Simulation summary

* BaTiGeO5 (C2/c, No. 15): r2SCAN (remark: elastically unstable) elastic constant (C11) 203 GPa, elastic constant (C12) 62.8 GPa, elastic constant (C13) 77.1 GPa, elastic constant (C22) 266 GPa, elastic constant (C23) 86.6 GPa, elastic constant (C33) 240 GPa
* GaZrBr7 (Pc): r2SCAN+rVV10 elastic constant (C44) 4.0 GPa, elastic constant (C55) 3.8 GPa, elastic constant (C66) 1.9 GPa, elastic constant (C15) 0.3 GPa, elastic constant (C25) 0.1 GPa, elastic constant (C35) 1.2 GPa